DFT results

| Formula | Space group | System | Functional | Remark | Result |
|---|---|---|---|---|---|
| breakup of the free negative ion InClBr⁻ into InBr and Cl⁻ fragments | - | - | ωB97M-V//ωB97X-D3(BJ) | not checked against measurements | fragmentation energy at 0 K 1.65 eV |
| methylated silica glass (SiCOH) with three Si atoms per methyl group (simulation cell Si30C10O55H30) | - | reaction Si-CH3 + H2 → Si-H + CH4 of one molecule with one Si-CH3 bond, lowest found in a search over such bonds | rev-vdW-DF2 on r²SCAN+rVV10 geometries | the same calculation in r2SCAN+rVV10 missed its lab check on reaction energies; the glass is a bond-switching model | overall reaction energy from the separated molecule and glass to the reacted glass and gaseous by-product (negative if exothermic) -0.16 eV |
| SiO2 | P3121 | α-quartz structure, in tension along [10-11], other stresses relaxed | r2SCAN | this method missed its lab check; the indices depend on the axes' setting, which may be turned 180° about c from the usual one | ideal tensile strength (first maximum of the true stress) 50.4 GPa; σ_ideal/E 0.715 |
| amorphous mixed oxide of indium, gallium and zinc in the atomic proportions 4:1:1 | - | H atom (neighbours Zn at 1.99 Å (which has 4 O), In at 2.21 Å (4 O); nearest O at 2.35 and 2.38 Å) with the most spin in its sphere at interstitial H (charge 0; as H on metal; nearest metals Zn at 2.0 Å, In at 2.2 Å, Zn at 2.6 Å, In at 2.8 Å and In at 3.1 Å) | r2SCAN | a learned potential made the glass; the structure isn't a minimum in HSE06; this form is never the stable one in HSE06 | one-third of the trace of the ¹H hyperfine tensor 1063 MHz; principal ¹H hyperfine coupling constant of least magnitude 1061 MHz; intermediate-magnitude principal value of the ¹H hyperfine tensor 1062 MHz; principal hyperfine parameter Aii of ¹H (largest in magnitude) 1066 MHz |
| amorphous InGaZnO4 cooled from the melt at 3 K/ps | - | H atom (of a hydroxyl; nearest O at 0.969 and 2.21 Å; its O has Zn at 2.02 Å (which has 4 O), In at 2.15 Å (6 O), In at 2.46 Å (6 O)) at interstitial H (charge +1; as a hydroxyl; nearest metals Zn at 2.4 Å, In at 2.6 Å, In at 2.7 Å, In at 2.8 Å and In at 2.8 Å) | LAK on r²SCAN geometries | such values missed their lab check, which had only other elements; a learned potential made the glass | ²H NMR quadrupolar coupling parameter C_Q 0.289 MHz; electric field gradient asymmetry parameter 0.04 |
| RhSi | P213 | free-standing 0.59 nm diameter [100] nanowire, 10 atoms per repeat, as Rh5Si5 | RPBE on rescaled r²SCAN geometries | not checked against measurements; partly reconstructed from the ideal cut | formation energy per atom relative to the parent bulk crystal at 0 K 0.729 eV/atom; (E − E_bulk)/A at 0 K (A the nominal surface area) 1.31 J/m2 |
| amorphous GaZnO_x (Ga/Zn = 1/5) | - | Zn atom (neighbours O at 1.95, 1.97, 1.98 and 2.10 Å; nearest metal Zn at 2.69 Å; 5.27 Å from the defect) at an O vacancy (charge +1; the missing O was bonded to 4 Zn; nearest metals Zn at 1.8 Å, Zn at 1.9 Å, Zn at 2.4 Å, Zn at 3.0 Å and Zn at 3.1 Å) | LAK on r²SCAN geometries | not checked against measurements; a learned potential made the glass; the isotropic part lacks core polarization; this form is never the stable one in HSE06 | contact hyperfine coupling to the Zn-67 nucleus 9.5 MHz; ⁶⁷Zn hyperfine tensor eigenvalue closest to zero 8.9 MHz; ⁶⁷Zn hyperfine tensor eigenvalue of second-largest magnitude 9.1 MHz; principal ⁶⁷Zn hyperfine coupling constant of largest magnitude 10.6 MHz |
| gaseous SnHMe3 | - | name: hydridotrimethyltin | binary-encounter-Bethe (BEB) theory on Hartree-Fock orbitals with an ωB97M-V threshold | not checked against measurements | σ_max (total electron-impact ionization) 13.6 Å²; peak position of the electron-impact ionization cross section 66 eV |
| cristobalite-like GeSe2 | No. 122 | As incorporated on the Ge sublattice (As_Ge) | DD-RSH-CAM | a charge may not be stable; this method missed its lab check on levels | no-phonon line energy for hole trapping by the defect in charge state 0 1.45 eV; Franck-Condon shift dFC for capture of a hole by a center of charge 0 0.67 eV; average vibrational quantum for hole capture by a center of charge 0 18 meV; HR factor S, lower limit (h⁺ capture, charge state 0) 36.9; classical hole capture barrier from the configuration coordinate diagram (initial charge 0) 0.22 eV; vertical emission energy for radiative hole capture by the 0 state 0.78 eV |
| InAs (F-43m) with a substitutional carbon concentration of 1.1×10²¹ cm⁻³ (6.25% of the arsenic sublattice) | - | periodic array of neutral dopants, at the undoped r2SCAN+rVV10 lattice, no spin-orbit coupling | LAK on r²SCAN geometries | not checked against measurements | Fermi-surface band velocity as a fraction of the undoped band's, corrected for folding by the dopant superlattice 0.95; Bloch character of the unfolded band at the Fermi energy 96 %; relative C weight in the band's Fermi-surface states 3.6 %; Fermi-surface band character from the original atom on the dopant site, before substitution 4.5 % |
| dissociation of an isolated SnCl2(C2H4) molecule into SnCl(C2H4) and Cl⁻ upon capture of a free electron | - | - | ωB97M-V//ωB97X-D3(BJ) | not checked against measurements | 0 K thermochemical limit for the reaction 0.20 eV |
| reaction Ru(C6H6)(chd)* → Ru(cyclo[CCHCHCHCHCH])(chd)* + H* on Ru(0001) precovered with 7.5 O per nm² | - | 1.59 nm² cell, chd: 1,3-cyclohexadiene | RPBE//rev-vdW-DF2 | the barrier may be too high, as the path starts above the reactants' lowest state | ETS(covered) − ETS(clean), both relative to the gas phase 0.74 eV |
| clean Mo(110) surface | - | surface Mo atom (bonded to 10 Mo, and to C of the adsorbate; 0.1 Å above the adsorbate-free surface's top heavy atom) beside intact adsorbed MeCHO, coverage 0.89 per nm² | r²SCAN on r²SCAN+rVV10 geometries | - | net Bader charge of the molybdenum atom in the ground state 0.16 e; Mo Bader charge (core-hole state, incl. hole charge) -0.27 e |
| cubic W | No. 229 | F_i migration, under 1 bar each of HF and H2, as if the solution stayed dilute and no compound formed | r²SCAN + harmonic transition-state theory | not checked against measurements | log₁₀[Φ/(atoms m⁻¹ s⁻¹)] at 100 °C -63.6; log₁₀[Φ/(atoms m⁻¹ s⁻¹)] at 400 °C -27.5; log₁₀[Φ/(atoms m⁻¹ s⁻¹)] at 800 °C -10.6 |
| amorphous In-Ga-Zn oxide (In:Ga:Zn = 2:1:1) | - | O atom (of a hydroxyl; neighbours Ga at 1.98 Å (which has 4 O), Zn at 2.26 Å (5 O), In at 2.28 Å (6 O); H at 1.016 Å; 1.02 Å from the defect) at interstitial H (charge +1; as a hydroxyl; nearest metals Ga at 2.3 Å, Zn at 2.5 Å, In at 2.7 Å, Ga at 2.7 Å and Zn at 2.8 Å) | LAK on r²SCAN geometries | such values missed their lab check; a learned potential made the glass | oxygen-17 quadrupolar coupling C_Q 4.53 MHz; electric field gradient asymmetry parameter 0.70 |
| amorphous InGaO_x (In/Ga = 3/1) | - | In atom (bonded to 5 O; to 6 O without the defect; 3.58 Å from the defect) at an O vacancy (charge +2; the missing O was bonded to 2 In and 1 Ga; nearest metals In at 2.4 Å, In at 2.5 Å, Ga at 3.0 Å, In at 3.2 Å and Ga at 3.4 Å) | r2SCAN | such values missed their lab check, which had only other elements; a learned potential made the glass | indium-115 quadrupolar coupling C_Q 221 MHz; electric field gradient asymmetry parameter 0.32 |
| gaseous AsH2 | - | name: arsenic dihydride | ωB97X-D3(BJ) | - | harmonic frequency ω_1 (of 3 modes, lowest first) 1027 1/cm; harmonic frequency ω_2 (of 3 modes, lowest first) 2240 1/cm; harmonic frequency ω_3 (of 3 modes, lowest first) 2248 1/cm |
| monoclinic HfO2 | No. 14 | Mg incorporated on the Hf sublattice (Mg_Hf), charge -2, atom: O with 2 Hf at 1.99 to 2.07 Å and 1 Mg at 2.07 Å, 2.1 Å from the defect | r2SCAN | - | net Bader charge on O in the ground state -1.32 e; shift in the QTAIM atomic charge of O from its value in the defect-free crystal -0.03 e |
| amorphous WO3 slab with a surface OH density of 4.1 per nm², modeling the native oxide on tungsten | - | reaction [C2H3O2]* + Ru(EtCp)2 → EtCp* + [C2H3O2]Ru(EtCp) (Ru(EtCp)2 = bis(ethylcyclopentadienyl)ruthenium) at a full inhibitor layer of acetic acid (bound by AcOH + OH* → C2H3O2* + H2O; 3.4 per nm²), less one molecule per cell,, 1.46 nm² cell | r²SCAN+rVV10 | not checked against measurements; a higher saddle may lie on the way; an inhibitor lifts off the surface, over an unknown barrier; from a constrained structure, not a true saddle; its electronic state is in doubt; may be too low, as electrons probably enter the slab's coarsely sampled conduction band; one patch of a glass that a learned potential made | transition-state energy relative to the adsorbed state 2.38 eV |
| t-ZrO2 | - | interstitial Ag (Ag_i) | HSE06 | - | dNN(Ag–O) at q = +4 2.07 angstrom; dNN(Ag–O) at q = +3 1.96 angstrom; dNN(Ag–O) at q = +1 2.26 angstrom; dNN(Ag–O) at q = -1 2.28 angstrom |
| acac ligand transfer from adsorbed Rh(acac)2 to the Rh(111) surface leaving adsorbed Rh(acac) | - | acac: acetylacetonate | optB88-vdW//rev-vdW-DF2 | this method puts whole depositions too far uphill | ΔE_rxn (species adsorbed separately) 0.78 eV |
| isolated neutral H–Y diatomic system | - | lowest electronic state found, spin-unrestricted | scalar-relativistic r²SCAN | - | ⟨S²⟩ at 0.25 Å 6.00; ⟨S²⟩ at 0.3 Å 6.00; ⟨S²⟩ at 0.35 Å 2.41; ⟨S²⟩ at 0.4 Å 2.21; ⟨S²⟩ at 0.45 Å 2.06; ⟨S²⟩ at 0.5 Å 2.02 |
| amorphous InZnO_x (In/Zn = 1/3) | - | In atom (bonded to 5 O; to 6 O without the defect; 2.66 Å from the defect) at an O vacancy (charge +2; the missing O was bonded to 2 In and 2 Zn; nearest metals In at 2.2 Å, Zn at 2.5 Å, Zn at 2.5 Å, In at 2.7 Å and In at 3.2 Å) | r2SCAN | such values missed their lab check, which had only other elements; a learned potential made the glass | indium-115 quadrupolar coupling C_Q -228 MHz; electric field gradient asymmetry parameter 0.81 |
| cubic Si | No. 227 | interstitial Ni at the Frank partial of interstitial type, Burgers vector 1/3⟨111⟩, line along ⟨110⟩, fault plane (111), core structure: 5/7 ring, with every atom fourfold, one defect per 15.4 Å of line | r2SCAN | - | shortest interatomic distance to Ni at the core in charge state 0 2.21 angstrom; Löwdin charge on Ni at the dislocation core in charge state 0 0.53 e; separation between the most favourable binding site and the centre of the dislocation core in charge state 0 1.8 angstrom; excess Voronoi volume, in the undecorated dislocation core, of the lowest-energy site for defect charge 0 0.0 % |